Calculated properties

Within DFT-r2SCAN, Ag at the Σ7 (321)[-111] symmetric tilt grain boundary in fcc Ir (substituting for Ir 3.5 Å from the boundary plane, one solute atom per 0.83 nm²) (remark: this method missed its lab check) is found to have a segregation energy relative to a substitutional site in bulk Ir (negative = favorable segregation) of -0.31 eV.